Formula & Space group & Functional & Result \\
\hline
Cs3CeBi2S6 & C2/m, #12 & r2SCAN+rVV10 shifted to the HSE06 gap & refractive index at 589 nm (perpendicular to the ab plane) 2.27; refractive index at 589 nm (along b) 2.41; refractive index at 589 nm (along a) 2.41 \\
Ag$_{2}$Cr$_{3}$TaS$_{8}$ & Pmna, no. 53 & r2SCAN shifted to the HSE06 gap & refractive index at 589 nm (along a) 3.41; refractive index at 589 nm (along b) 3.41; refractive index at 589 nm (along c) 3.49 \\
C18H22CoN4O16 & P-1 & r2SCAN+rVV10 shifted to the HSE06 gap & refractive index at 589 nm (at 48° from b) 1.44; refractive index at 589 nm (at 25° from c) 1.80; refractive index at 589 nm (at 44° from a) 1.83 \\
RbGeBr$_{2}$F & P2$_{1}$/m, no. 11 & r2SCAN+rVV10 shifted to the HSE06 gap & refractive index at 589 nm (at 3° from a) 1.62; refractive index at 589 nm (nearly perpendicular to the ab plane) 1.88; refractive index at 589 nm (along b) 1.90 \\
GeO2 & P1 & r2SCAN shifted to the HSE06 gap & refractive index at 589 nm (at 24° from b) 1.59; refractive index at 589 nm (at 21° from a) 1.60; refractive index at 589 nm (at 49° from c) 1.61 \\
Cs$_{3}$ScS$_{3}$ & C2/m, no. 12 & r2SCAN+rVV10 shifted to the HSE06 gap & refractive index at 589 nm (at 31° from c) 1.92; refractive index at 589 nm (along b) 1.98; refractive index at 589 nm (at 44° from a) 2.01 \\
Rb3Dy3TeS8 & R-3m & r2SCAN+rVV10 shifted to the HSE06 gap & refractive index at 589 nm (across c) 2.83; refractive index at 589 nm (along c) 2.41 \\
Ag$_{2}$HfS$_{3}$ & C2/m, no. 12 & r2SCAN shifted to the HSE06 gap & refractive index at 589 nm (nearly perpendicular to the ab plane) 3.19; refractive index at 589 nm (along b) 3.23; refractive index at 589 nm (at 9° from a) 3.26 \\
Li$_{2}$CaPbF$_{8}$ & I$\bar{4}$, no. 82 & r2SCAN shifted to the HSE06 gap & refractive index at 589 nm (across c) 1.55; refractive index at 589 nm (along c) 1.58 \\
Rb$_{3}$Cm(PO$_{4}$)$_{2}$ & P$\bar{3}$m1, no. 164 & r2SCAN shifted to the HSE06 gap & refractive index at 589 nm (across c) 1.63; refractive index at 589 nm (along c) 1.62 \\
ScAlTeO$_{6}$ & P$\bar{3}$1c, no. 163 & r2SCAN shifted to the HSE06 gap & refractive index at 589 nm (across c) 1.93; refractive index at 589 nm (along c) 1.89 \\
PbMn$_{2}$F$_{8}$ & I$\bar{4}$2m, no. 121 & r2SCAN+U shifted to the HSE06 gap & refractive index at 589 nm (across c) 1.71; refractive index at 589 nm (along c) 1.76 \\
Cs3FeO4 & Imm2 & r2SCAN+U shifted to the HSE06 gap & refractive index at 589 nm (along a) 1.88; refractive index at 589 nm (along b) 2.02; refractive index at 589 nm (along c) 1.87 \\
RbBiP$_{2}$S$_{6}$ & P2$_{1}$, no. 4 & r2SCAN shifted to the HSE06 gap + spin-orbit coupling & refractive index at 589 nm (at 21° from a) 2.77; refractive index at 589 nm (along b) 2.82; refractive index at 589 nm (at 24° from c) 2.84 \\
Na$_{2}$MoCl$_{6}$ & R$\bar{3}$, no. 148 & r2SCAN+U+rVV10 shifted to the HSE06 gap & refractive index at 589 nm (across c) 1.98; refractive index at 589 nm (along c) 2.05 \\
Nd(HCO$_{2}$)$_{3}$ & R3m, no. 160 & r2SCAN shifted to the HSE06 gap & refractive index at 589 nm (across c) 1.72; refractive index at 589 nm (along c) 1.70 \\
Cs$_{2}$CuNbS$_{4}$ & Fddd, no. 70 & r2SCAN+rVV10 shifted to the HSE06 gap & refractive index at 589 nm (along a) 2.48; refractive index at 589 nm (along b) 2.25; refractive index at 589 nm (along c) 2.20 \\
CsCeF5 & P21/c & r2SCAN shifted to the HSE06 gap & refractive index at 589 nm (along c) 1.63; refractive index at 589 nm (perpendicular to the bc plane) 1.68; refractive index at 589 nm (along b) 1.71 \\
NbIrSe$_{4}$ & Pmn2$_{1}$, no. 31 & r2SCAN+rVV10 shifted to the HSE06 gap & refractive index at 589 nm (along a) 4.46; refractive index at 589 nm (along b) 4.04; refractive index at 589 nm (along c) 3.56 \\
NaCaTaO$_{4}$ & Cmcm, no. 63 & r2SCAN shifted to the HSE06 gap & refractive index at 589 nm (along a) 1.76; refractive index at 589 nm (along b) 1.81; refractive index at 589 nm (along c) 1.79 \\
C16H16Ag2F6N2O6S4 & P-1 & r2SCAN+rVV10 shifted to the HSE06 gap & refractive index at 589 nm (at 55° from b) 1.61; refractive index at 589 nm (at 36° from b) 1.81; refractive index at 589 nm (at 29° from c) 1.86 \\
MgMnGaO$_{4}$ & P4$_{1}$22, no. 91 & r2SCAN+U shifted to the HSE06 gap & refractive index at 589 nm (across c) 2.01; refractive index at 589 nm (along c) 1.83 \\
Tl$_{2}$CoBr$_{4}$ & P2$_{1}$/m, no. 11 & r2SCAN+U+rVV10 shifted to the HSE06 gap & refractive index at 589 nm (along b) 2.08; refractive index at 589 nm (nearly perpendicular to the bc plane) 2.12; refractive index at 589 nm (at 4° from c) 2.17 \\
GaPSe4 & C2/c & r2SCAN+rVV10 shifted to the HSE06 gap & refractive index at 589 nm (perpendicular to the ab plane) 2.49; refractive index at 589 nm (along a) 2.51; refractive index at 589 nm (along b) 2.82 \\